First-principles data

| compound | system | method | remark | result |
|---|---|---|---|---|
| Ta atom occupying an Hf site in amorphous Hf41Si11N48 | sample mean, one value per site | r²SCAN | not checked against measurements; a learned potential made the glass; sites were chosen for an easy hop of the host's atom | solute–vacancy binding energy for an adjacent Hf vacancy (positive = attraction) -0.16 eV |
| Ge atom occupying an Hf site in amorphous Hf41Si11N48 | sample mean, one value per site | PBEsol on r2SCAN geometries | not checked against measurements; a learned potential made the glass; some hops differ from the host atom's; sites were chosen for an easy hop of the host's atom | solute–vacancy binding energy for an adjacent Hf vacancy (positive = attraction) -0.31 eV; ΔQ relative to Hf self-diffusion (ΔEm − Eb, vacancy mechanism, Eb > 0 for attraction) -1.03 eV |